DFT results

r2SCAN+rVV10 predicts that the reaction O-H* + O-Al(acac)2* → (O)2Al(acac)* + Hacac (later ligand exchange; following O-H* + Al(acac)3 → O-Al(acac)2* + Hacac; the grafted Al is bonded to one O and two OH of the surface) on hydroxylated α-Al2O3(0001), with 15.3 bridging OH per nm² (1.37 nm² cell) (remark: not checked against measurements) has an E(separated products) − E(initial state) of 1.90 eV, a ΔEr (to separated products, best site found) of 1.13 eV, a reaction energy to the bound products, pre-desorption of 0.44 eV and a desorption energy E_des of the gaseous product of 1.46 eV. ωB97M-V/SMD//B3LYP-D4 predicts that the third transition state in the aqueous cleavage of the Si-C bond of SiF3-CH2Cl (a cluster model of a low-k film, as made or after a plasma) by water (3 further explicit waters, in pure water, associative path; at this point: Si-C breaks and H transfer) has a Wiberg bond index of the Si–C bond to the leaving group of 0.30, an intrinsic atomic orbital (IAO) charge on the Si center of 2.00 e and an IAO-derived partial atomic charge on the C being displaced of -0.71 e. HSE06 on r2SCAN geometries gives an O atom (bonded to 1 Ga and 2 Zn; to 1 In, 1 Ga and 1 Zn without the defect; 2.83 Å from the defect) at interstitial H (charge -1; as a hydroxyl; nearest metals Zn at 2.3 Å, Zn at 2.4 Å, Ga at 2.6 Å, Zn at 2.8 Å and Ga at 3.1 Å) in amorphous In-Ga-Zn-O (In:Ga:Zn = 1:2:1) (remark: such values missed their lab check; a learned potential made the glass; metals trap two of the electrons, and in HSE06 such forms are almost never as stable as charge +1) a ¹⁷O quadrupolar coupling constant C_Q of 5.55 MHz. RPBE-D3//r2SCAN+rVV10 predicts that Ti(OiPr)4 adsorbed on a free monolayer of WS2 (coverage 0.72 per nm², intact) (remark: not checked against measurements) has an Ead (negative values indicate attraction to the surface) of -1.06 eV.